Relaxed structures from a DFT study of an As dangling bond (backed by one As, one Ga and one In) near the interface of Al2O3 on As-terminated In0.5Ga0.5As(001)

They can include metastable forms and reference structures, such as a clean host or a free molecule. Learned potentials proposed many of the starting structures, and made any amorphous part.

A reaction's end (Al58As56FGa24H5In24O82), relaxed in r2SCAN:
250
Lattice="11.849 0 0 0 11.7451 0 -0.5169 -0.4714 31.2563" pbc="T T T"
As 7.919 2.069 0.222
As 4.124 4.676 0.195
As 1.181 0.953 0.296
As 8.082 7.694 0.278
As 10.595 4.757 0.402
H 5.221 5.713 0.394
As 0.623 6.389 0.487
As 3.575 9.398 0.66
As 9.468 9.657 0.823
In 5.832 8.694 1.599
In 11.754 2.762 1.657
In 5.729 2.952 1.701
Ga 2.776 11.498 1.67
Ga 8.431 0.043 1.76
In 11.785 8.583 1.832
Ga 2.606 5.658 1.901
Ga 9.017 5.907 1.893
As 4.178 1.306 3.088
As 10.063 1.335 3.142
As 7.397 4.403 3.145
As 4.171 7.158 3.177
As 1.424 4.094 3.348
As 1.433 10.129 3.3
As 7.295 10.125 3.269
As 10.18 7.275 3.513
Ga 8.702 2.817 4.61
Ga 2.865 2.703 4.723
In 5.709 5.708 4.707
Ga 2.823 8.625 4.682
In 5.705 11.637 4.707
In 11.609 11.575 4.684
In 11.732 5.639 4.814
Ga 8.701 8.702 4.816
As 7.356 1.35 6.127
As 1.429 1.266 6.15
As 4.184 4.19 6.198
As 10.039 4.212 6.187
As 1.475 7.179 6.192
As 7.296 7.199 6.186
As 4.143 10.124 6.168
As 10.067 10.157 6.241
Ga 8.699 -0.106 7.639
In 11.693 2.758 7.623
Ga 2.809 5.691 7.628
Ga 8.683 5.728 7.628
Ga 2.775 11.563 7.647
In 5.779 2.756 7.68
In 11.692 8.637 7.656
In 5.738 8.683 7.673
As 4.154 1.283 9.122
As 10.082 1.318 9.1
As 1.422 4.255 9.09
As 7.342 4.276 9.128
As 4.147 7.161 9.095
As 10.052 7.184 9.107
As 1.428 10.111 9.133
As 7.349 10.168 9.112
Ga 2.79 2.789 10.548
Ga 8.737 2.805 10.544
In 5.766 -0.149 10.63
In 11.67 -0.149 10.577
In 5.714 5.722 10.605
In 11.635 5.686 10.566
Ga 2.785 8.601 10.568
Ga 8.705 8.692 10.577
As 1.398 1.371 12.011
As 7.378 1.395 12.038
As 1.373 7.153 12.023
As 7.315 7.216 12.028
As 4.191 10.033 12.016
As 4.131 4.225 12.075
As 10.085 4.194 12.071
As 10.087 10.149 12.062
Ga 2.801 -0.171 13.319
Ga 8.667 5.702 13.42
Ga 8.771 -0.031 13.495
Ga 2.68 5.657 13.499
In -0.178 8.641 13.525
In -0.156 2.777 13.621
In 5.804 2.83 13.573
In 5.761 8.626 13.621
As 4.145 1.236 14.799
As 1.433 10.241 14.833
As 9.976 7.132 14.886
As 7.424 10.264 14.904
As 4.011 7.1 14.951
As 7.325 4.413 15.067
As 10.134 1.329 15.159
As 1.396 4.238 15.157
Ga 2.854 8.849 16.285
Ga 8.792 8.774 16.328
In 5.632 -0.21 16.377
Ga 2.786 2.508 16.419
Ga 8.704 2.923 16.471
In 11.532 5.778 16.494
In -0.086 -0.243 16.632
In 5.526 5.709 16.594
As 0.761 7.965 17.517
As 6.586 7.97 17.511
H 8.425 0.32 17.739
As 2.126 0.574 17.796
As 7.321 1.361 17.766
As 4.563 3.498 17.768
As 10.648 9.454 17.944
As 4.671 9.598 17.872
As 9.979 4.51 18.241
H 1.086 7.673 18.968
Al 2.998 3.971 19.427
O 9.604 -0.235 19.737
O 1.397 4.681 19.733
O 6.873 5.906 19.816
Al -0.174 3.758 19.852
Al 6.916 7.857 19.903
O -0.005 1.972 19.957
Al 8.628 5.719 19.964
Al 1.573 1.071 20.083
Al 7.466 1.758 20.19
O 6.938 9.63 20.179
O 4.522 0.383 20.293
O 8.768 7.496 20.39
Al 10.402 1.059 20.492
O 9.136 2.345 20.514
O 3.814 5.186 20.539
Al 8.327 10.683 20.515
Al 5.618 10.84 20.6
Al 4.504 1.999 20.727
O 2.737 2.523 20.65
O 6.107 2.823 20.691
O 7.121 0.181 20.946
Al 5.469 5.763 20.866
Al 2.121 5.866 21.019
O 5.45 7.53 21.076
O 1.143 -0.102 21.285
O 2.624 7.542 21.391
O 11.143 3.879 21.579
O 8.736 4.971 21.594
O 0.376 6.407 21.58
Al 9.844 8.258 21.646
O -0.31 8.909 21.833
O 9.126 9.882 21.876
Al 9.332 3.337 22.008
Al 4.136 8.335 21.993
O 4.715 10.055 21.985
O 10.502 0.748 22.271
Al 6.179 3.348 22.448
O 6.234 5.148 22.396
Al 1.072 7.865 22.381
Al 0.648 10.416 22.365
O 4.42 2.675 22.475
O 1.99 4.791 22.478
O 7.791 2.561 22.632
Al 0.187 5.005 22.613
Al 2.715 3.22 22.7
Al 7.921 5.915 22.909
O 9.287 7.176 22.974
O 1.924 9.406 23.029
Al 9.735 10.862 23.216
Al 11.416 1.867 23.313
O 1.238 2.458 23.27
Al 4.779 10.988 23.553
O 5.884 0.751 23.741
O 10.096 3.01 23.663
O 4.099 7.73 23.699
O 11.41 10.736 23.817
O 8.46 0.032 23.992
Al 7.466 1.492 24.005
O 3.522 0.529 24.089
O 1.23 7.294 24.077
O 7.094 7.077 24.215
O 6.114 3.161 24.3
O 11.44 5.178 24.297
O 6.114 9.995 24.328
Al 4.629 1.953 24.412
O 8.308 4.865 24.37
Al 2.577 8.568 24.548
O 9.048 9.45 24.526
O 3.224 3.317 24.587
Al 8.814 7.726 24.612
Al 5.396 7.201 24.765
O 3.752 9.982 24.827
Al 9.954 4.309 24.887
Al 7.689 10.452 24.924
O -0.008 1.418 24.981
Al 6.679 4.635 25.097
Al 1.532 2.42 25.174
O 5.121 5.494 25.247
Al 0.821 6.066 25.313
Al -0.121 -0.26 25.384
Al 3.011 -0.281 25.651
O 7.89 1.675 25.798
Al 3.609 4.629 25.784
O 2.491 5.92 25.921
O 9.596 6.952 25.925
Al 5.301 9.859 25.962
O 1.351 10.766 25.958
O 2.455 1.327 26.248
O 4.934 1.977 26.24
O 0.983 3.726 26.199
O 5.319 8.1 26.3
O 2.224 8.452 26.304
O 9.857 3.465 26.433
O 10.336 0.069 26.458
Al 9.512 1.676 26.6
O 7.068 10.29 26.555
O 6.813 4.1 26.747
Al 6.545 2.336 26.75
O 0.303 6.7 26.9
O 4.395 11.119 26.858
Al 10.591 7.551 27.217
O 11.146 9.253 27.255
Al 1.14 9.564 27.345
O 3.516 3.864 27.425
Al 3.495 2.045 27.507
Al 2.157 6.993 27.453
Al 1.094 3.673 27.944
Al 5.202 7.627 28.036
Al 10.601 10.83 27.962
O 3.835 6.529 28.234
O 8.346 8.443 28.241
Al 7.667 10.021 28.208
Al 9.684 3.725 28.287
Al 6.748 4.849 28.347
O 6.867 2.026 28.419
O 9.355 1.96 28.366
O 6.568 6.58 28.443
O 0.425 11.138 28.413
O 1.833 2.143 28.57
O 1.781 8.433 28.647
Al 4.729 11.205 28.626
O 8.995 11.163 28.591
O 11.345 4.126 28.654
O 8.463 4.939 28.742
O 1.69 5.291 28.683
O 10.344 6.791 28.829
O 4.685 9.162 28.766
O 4.424 1.333 28.883
Al 3.612 4.892 28.955
O 6.522 11.163 28.995
Al 8.428 6.887 29.057
Al 7.965 0.803 29.174
O 5.411 4.098 29.208
O 2.946 11.026 29.152
Al 1.557 0.48 29.321
Al -0.074 5.748 29.318
Al 3.047 9.271 29.591
Al 5.633 2.351 29.692
H 11.319 8.945 30.406
F 9.557 9.463 30.387
O 0.176 9.133 31.039
H 0.128 10.123 31.173

A reaction's end (Al58As56FGa24H5In24O82), relaxed in r2SCAN:
250
Lattice="11.849 0 0 0 11.7451 0 -0.5169 -0.4714 31.2563" pbc="T T T"
As 4.162 4.856 0.216
As 8.214 7.853 0.152
H 0.281 0.052 0.305
As 7.663 2.165 0.326
H 5.274 5.886 0.343
As 1.339 1.126 0.35
As 10.645 4.992 0.359
As 0.667 6.655 0.441
As 9.739 9.871 0.363
As 3.468 9.414 0.686
In 5.867 8.796 1.436
Ga 8.467 0.216 1.602
In 11.68 2.955 1.623
In 5.686 3.136 1.732
Ga 2.852 11.535 1.748
Ga 9.023 6.073 1.842
Ga 2.643 5.886 1.857
In 11.669 8.743 1.879
As 4.19 1.434 3.095
As 10.062 1.463 3.075
As 7.395 4.589 3.143
As 7.382 10.238 3.069
As 4.236 7.315 3.157
As 1.472 4.24 3.257
As 1.408 10.244 3.301
As 10.168 7.392 3.506
In 5.797 -0.009 4.596
Ga 8.706 2.974 4.552
In 11.603 -0.002 4.661
Ga 2.853 2.827 4.689
In 5.732 5.864 4.723
Ga 2.857 8.745 4.654
In -0.071 5.75 4.756
Ga 8.695 8.855 4.756
As 1.433 1.401 6.126
As 7.385 1.467 6.065
As 10.067 4.34 6.134
As 1.5 7.294 6.15
As 4.197 10.26 6.095
As 4.193 4.303 6.156
As 7.321 7.357 6.171
As 10.071 10.285 6.192
Ga 2.807 -0.066 7.589
Ga 8.706 0.01 7.603
In 5.787 2.853 7.627
In 11.687 2.877 7.601
Ga 2.82 5.792 7.594
Ga 8.703 5.849 7.586
In 11.696 8.747 7.602
In 5.739 8.809 7.653
As 4.17 1.383 9.082
As 10.09 1.417 9.069
As 1.433 4.357 9.058
As 7.357 4.372 9.071
As 4.16 7.257 9.056
As 10.072 7.288 9.069
As 1.45 10.213 9.069
As 7.362 10.28 9.083
In -0.166 -0.067 10.534
Ga 2.795 2.877 10.514
Ga 8.734 2.895 10.511
In 11.637 5.776 10.536
Ga 2.787 8.69 10.524
Ga 8.712 8.783 10.543
In 5.769 -0.055 10.603
In 5.723 5.803 10.564
As 1.405 1.449 11.975
As 7.382 1.478 12.01
As 4.142 4.302 12.038
As 10.088 4.275 12.034
As 1.38 7.237 11.982
As 7.327 7.291 11.99
As 4.196 10.112 11.973
As 10.099 10.228 12.025
Ga 2.8 -0.105 13.285
Ga 8.663 5.764 13.397
Ga 8.77 0.034 13.465
Ga 2.679 5.727 13.459
In -0.182 8.701 13.495
In -0.165 2.842 13.588
In 5.797 2.895 13.552
In 5.763 8.694 13.58
As 4.145 1.286 14.772
As 1.436 10.296 14.793
As 4.014 7.166 14.904
As 9.979 7.185 14.863
As 7.426 10.319 14.874
As 7.323 4.467 15.045
As 10.126 1.386 15.128
As 1.395 4.297 15.115
Ga 8.789 8.823 16.305
Ga 2.855 8.9 16.253
In 5.631 -0.163 16.358
Ga 2.784 2.565 16.387
Ga 8.691 2.964 16.461
In 11.528 5.815 16.474
In -0.094 -0.2 16.588
In 5.501 5.756 16.555
As 0.765 8.007 17.48
As 6.589 7.997 17.488
H 8.421 0.358 17.735
As 4.556 3.553 17.725
As 2.114 0.609 17.752
As 7.31 1.394 17.76
As 4.68 9.629 17.845
As 10.652 9.498 17.916
As 9.983 4.506 18.21
H 1.101 7.726 18.931
Al 2.985 3.897 19.428
O 1.386 4.621 19.734
O 9.58 -0.283 19.753
Al -0.185 3.704 19.82
O 6.854 5.87 19.779
O -0.038 1.917 19.947
Al 8.61 5.686 19.943
Al 6.898 7.815 19.884
Al 1.539 1.011 20.059
Al 7.413 1.724 20.202
O 6.92 9.578 20.196
O 4.468 0.288 20.331
O 8.759 7.458 20.368
Al 10.37 1.018 20.506
O 9.097 2.302 20.491
Al 8.303 10.639 20.531
O 2.708 2.432 20.606
O 3.79 5.113 20.554
Al 5.595 10.772 20.621
O 6.015 2.746 20.706
Al 4.432 1.89 20.809
Al 5.445 5.705 20.831
O 7.087 0.136 20.937
Al 2.117 5.782 21.046
O 5.433 7.472 21.055
O 1.116 -0.163 21.272
O 2.63 7.462 21.431
O 11.094 3.861 21.523
O 8.688 4.943 21.576
O 0.387 6.367 21.575
Al 9.829 8.207 21.64
O -0.328 8.863 21.874
O 9.107 9.825 21.883
Al 9.296 3.31 21.967
Al 4.145 8.256 22.022
O 4.724 9.976 22.022
O 10.461 0.714 22.287
O 6.184 5.095 22.364
Al 1.072 7.817 22.398
Al 0.636 10.38 22.394
O 4.342 2.593 22.518
Al 6.119 3.299 22.452
O 1.914 4.645 22.486
O 7.751 2.527 22.599
Al 0.13 4.961 22.57
Al 2.65 3.11 22.854
Al 7.845 5.886 22.889
O 9.269 7.121 22.958
O 1.901 9.356 23.06
Al 9.708 10.776 23.243
Al 11.3 1.778 23.425
O 1.173 2.271 23.451
O 10.057 3.023 23.62
Al 4.793 10.914 23.586
O 5.892 0.696 23.735
O 4.098 7.65 23.726
O 11.397 10.753 23.85
O 8.448 -0.024 23.984
Al 7.476 1.45 23.982
O 3.537 0.452 24.133
O 7.067 7.093 24.15
O 1.243 7.226 24.089
O 6.076 3.1 24.287
O 8.23 4.845 24.347
O 11.433 5.151 24.254
O 6.125 9.959 24.388
Al 4.648 1.866 24.46
Al 8.773 7.693 24.578
Al 2.572 8.493 24.576
O 9.03 9.415 24.554
O 3.213 3.243 24.655
Al 9.905 4.369 24.808
Al 5.409 7.148 24.788
O 3.74 9.9 24.841
Al 7.693 10.451 25.011
O -0.327 1.405 25.2
Al 6.676 4.496 25.161
Al 1.439 2.343 25.292
O 5.166 5.433 25.304
Al 0.843 5.959 25.291
Al -0.255 11.35 25.518
Al 2.969 -0.376 25.66
O 8.011 1.673 25.733
Al 3.64 4.568 25.819
O 2.507 5.845 25.91
O 9.556 6.872 25.875
Al 5.293 9.824 26.01
O 1.299 10.711 25.982
O 0.955 3.696 26.246
O 2.428 1.251 26.272
O 5.021 1.862 26.283
O 9.893 3.543 26.318
O 5.35 8.056 26.317
O 2.204 8.382 26.346
Al 9.748 1.63 26.433
O 10.225 -0.155 26.59
O 7.005 10.384 26.623
Al 6.681 2.141 26.814
O 6.839 3.935 26.794
O 0.298 6.576 26.874
O 4.297 11.028 26.891
Al 10.612 7.453 27.125
O 11.125 9.14 27.218
O 3.519 3.766 27.437
Al 1.08 9.483 27.359
Al 3.539 1.955 27.496
Al 2.151 6.89 27.464
Al 1.095 3.642 27.992
Al 5.178 7.539 28.034
Al 9.745 3.812 28.092
O 9.601 2.045 28.178
O 3.849 6.394 28.184
Al 10.464 10.545 28.238
O 8.218 8.522 28.301
Al 7.505 10.12 28.336
Al 6.766 4.738 28.373
O 6.551 6.479 28.427
O 7.088 1.774 28.471
O 0.342 11.02 28.456
O 1.795 2.077 28.584
O 11.355 4.162 28.655
O 8.488 4.91 28.691
O 1.709 5.251 28.696
O 1.639 8.303 28.688
O 4.464 8.971 28.749
Al 4.591 11.071 28.664
O 8.867 11.194 28.719
O 10.303 6.785 28.754
O 4.417 1.226 28.866
Al 3.659 4.789 28.963
Al 8.378 6.904 28.975
Al 1.473 0.4 29.245
O 5.469 3.885 29.208
O 2.827 10.932 29.16
O 6.211 10.855 29.203
Al 8.605 1.093 29.336
Al -0.081 5.788 29.277
Al 5.755 2.089 29.627
Al 2.916 9.163 29.597
O 10.339 9.528 30.003
H 10.968 8.793 30.06
F 9.779 1.072 30.584

A reaction's end (Al58As56FGa24H5In24O82), relaxed in r2SCAN:
250
Lattice="11.849 0 0 0 11.7451 0 -0.5169 -0.4714 31.2563" pbc="T T T"
As 7.941 2.411 0.142
F 10.75 8.752 0.06
As 1.219 0.968 0.244
As 4.135 4.597 0.161
As 10.537 4.71 0.373
As 7.919 7.707 0.353
H 5.204 5.643 0.451
As 0.658 6.24 0.497
As 3.359 9.272 0.575
Ga 8.437 0.354 1.378
In 11.666 2.682 1.622
In 5.557 8.385 1.555
As 8.856 9.702 1.595
Ga 2.683 11.381 1.617
In 5.671 2.904 1.72
Ga 2.556 5.442 1.891
Ga 8.912 5.865 1.852
In 11.771 8.349 1.881
As 4.145 1.178 3.037
As 9.944 1.279 3.129
As 7.332 4.353 3.168
As 4.009 6.972 3.216
As 7.12 9.652 3.335
As 1.326 10.051 3.258
As 1.359 3.92 3.353
As 10.114 7.142 3.522
Ga 8.641 2.781 4.622
In 11.473 11.455 4.645
In 5.759 11.566 4.612
Ga 2.816 2.541 4.717
In 5.631 5.601 4.742
Ga 2.733 8.542 4.669
In 11.709 5.521 4.803
Ga 8.595 8.448 4.923
As 1.357 1.107 6.118
As 7.339 1.257 6.118
As 4.154 10.035 6.084
As 4.112 4.053 6.197
As 10.015 4.117 6.204
As 1.42 7.084 6.193
As 9.979 10.015 6.228
As 7.221 6.995 6.302
In 11.672 2.637 7.613
Ga 2.761 5.586 7.625
Ga 2.756 11.438 7.604
Ga 8.664 11.529 7.641
In 5.734 2.639 7.675
Ga 8.653 5.574 7.701
In 11.637 8.54 7.658
In 5.68 8.595 7.679
As 4.109 1.168 9.107
As 10.054 1.21 9.095
As 1.38 4.152 9.087
As 4.102 7.06 9.093
As 10.016 7.084 9.126
As 1.408 10.002 9.112
As 7.304 10.074 9.113
As 7.299 4.13 9.159
Ga 2.763 2.693 10.541
Ga 8.714 2.686 10.564
In 5.686 5.632 10.604
In 11.611 5.594 10.579
Ga 2.751 8.504 10.574
Ga 8.671 8.604 10.583
In 5.731 11.507 10.636
In 11.662 11.501 10.565
As 1.376 1.284 12.01
As 1.349 7.063 12.035
As 7.284 7.131 12.03
As 4.16 9.945 12.02
As 7.349 1.297 12.052
As 4.106 4.134 12.069
As 10.061 4.099 12.075
As 10.066 10.068 12.051
Ga 2.786 11.501 13.328
Ga 8.65 5.622 13.417
Ga 8.761 -0.111 13.501
Ga 2.67 5.57 13.507
In -0.196 8.575 13.524
In -0.166 2.698 13.629
In 5.789 2.76 13.579
In 5.741 8.553 13.63
As 4.132 1.169 14.809
As 1.409 10.179 14.836
As 9.957 7.065 14.873
As 7.41 10.196 14.905
As 3.997 7.022 14.957
As 7.311 4.347 15.07
As 10.123 1.258 15.168
As 1.387 4.161 15.165
Ga 8.778 8.706 16.322
Ga 2.845 8.79 16.274
Ga 2.783 2.438 16.444
In 5.633 11.482 16.39
Ga 8.701 2.867 16.478
In 11.528 5.728 16.477
In 5.529 5.656 16.61
In -0.09 11.446 16.657
As 0.749 7.912 17.509
As 6.576 7.931 17.514
H 8.429 0.276 17.761
As 2.126 0.51 17.825
As 7.325 1.316 17.79
As 4.565 3.448 17.784
As 10.629 9.392 17.939
As 4.645 9.544 17.861
As 9.985 4.495 18.24
H 1.065 7.607 18.959
Al 3.03 3.997 19.445
O 9.671 -0.217 19.733
O 1.433 4.714 19.734
Al -0.138 3.789 19.849
O 6.906 5.937 19.825
Al 6.949 7.895 19.905
O 0.038 2.005 19.963
Al 8.66 5.75 19.96
Al 1.603 1.093 20.105
O 6.982 9.678 20.149
Al 7.516 1.781 20.21
O 4.604 0.42 20.291
O 8.8 7.527 20.402
Al 10.452 1.08 20.504
O 9.185 2.367 20.517
O 3.855 5.222 20.538
Al 8.391 10.709 20.513
Al 5.7 10.895 20.647
Al 4.553 2.04 20.721
O 2.773 2.539 20.655
O 6.164 2.854 20.698
Al 5.507 5.806 20.88
O 7.2 0.21 20.987
Al 2.161 5.906 21.025
O 5.494 7.576 21.084
O 1.168 -0.058 21.323
O 2.673 7.582 21.393
O 11.176 3.938 21.562
O 8.787 5.006 21.586
O 0.423 6.456 21.582
Al 9.883 8.294 21.659
O -0.278 8.955 21.862
O 9.155 9.911 21.89
Al 9.391 3.372 22.003
Al 4.178 8.392 21.996
O 4.795 10.105 22.013
O 10.533 0.764 22.278
O 6.29 5.191 22.4
Al 1.12 7.915 22.383
Al 0.667 10.468 22.415
O 4.463 2.733 22.469
Al 6.233 3.387 22.455
O 2.018 4.811 22.472
O 7.849 2.608 22.64
Al 0.219 5.048 22.607
Al 2.743 3.241 22.715
Al 7.986 5.95 22.901
O 9.32 7.224 22.993
O 1.973 9.459 23.02
O 1.266 2.469 23.294
Al 9.757 10.87 23.254
Al 11.45 1.846 23.351
Al 4.858 11.055 23.575
O 5.949 0.832 23.732
O 10.16 3.034 23.652
O 4.143 7.796 23.698
O 11.428 10.789 23.864
O 8.522 0.079 24.047
Al 7.54 1.542 24.019
O 3.591 0.596 24.082
O 1.28 7.347 24.076
O 6.169 3.243 24.308
O -0.372 5.23 24.293
O 7.127 7.077 24.251
Al 4.685 2.026 24.402
O 8.389 4.909 24.356
O 6.19 10.095 24.385
Al 2.623 8.646 24.544
O 9.072 9.49 24.538
O 3.259 3.369 24.577
Al 8.84 7.768 24.636
Al 5.421 7.261 24.775
O 3.822 10.049 24.825
Al 10.015 4.316 24.879
O 0.005 1.449 25.035
Al 7.76 10.518 25.019
Al 6.734 4.754 25.061
Al 1.547 2.459 25.187
O 5.145 5.556 25.228
Al 0.88 6.106 25.303
Al -0.122 -0.239 25.48
Al 3.057 -0.214 25.627
O 7.948 1.748 25.811
Al 3.649 4.688 25.758
O 1.424 10.794 25.849
O 2.547 5.986 25.917
O 9.589 7.067 26.001
Al 5.342 9.927 25.994
O 2.497 1.384 26.248
O 4.98 2.065 26.227
O 1.029 3.8 26.189
O 5.352 8.165 26.301
O 2.301 8.517 26.294
O 9.916 3.511 26.44
O 10.359 0.094 26.567
O 7.109 10.305 26.639
Al 9.572 1.705 26.652
Al 6.596 2.466 26.702
O 6.88 4.229 26.718
O 0.369 6.756 26.884
O 4.426 11.197 26.871
Al 10.693 7.632 27.214
O 11.23 9.333 27.198
Al 1.201 9.661 27.294
O 3.563 3.948 27.405
Al 2.214 7.08 27.436
Al 3.541 2.136 27.478
Al 1.141 3.76 27.936
Al 5.264 7.716 28.04
O 3.891 6.623 28.239
Al 10.685 10.804 28.193
O 0.599 11.291 28.232
Al 9.73 3.828 28.282
Al 6.818 4.982 28.314
Al 7.685 10.162 28.321
O 9.379 2.081 28.401
O 6.884 2.169 28.378
O 6.67 6.716 28.406
Al 4.772 -0.407 28.635
O 8.99 -0.425 28.631
O 1.893 2.245 28.564
O -0.451 4.212 28.648
O 1.831 8.54 28.619
O 8.432 8.644 28.572
O 1.749 5.377 28.684
O 8.518 5.043 28.764
O 10.412 6.861 28.815
O 4.758 9.246 28.777
O 4.456 1.46 28.869
Al 3.663 4.98 28.924
O 6.528 -0.42 29.053
Al 8.51 6.995 29.134
Al 7.995 0.971 29.151
O 5.453 4.264 29.178
O 3.05 11.124 29.238
Al 1.641 0.565 29.266
Al -0.019 5.827 29.317
Al 5.651 2.514 29.64
Al 3.111 9.347 29.563
O 10.92 10.074 29.868
H 10.526 9.302 30.381
H -0.435 10.654 30.521
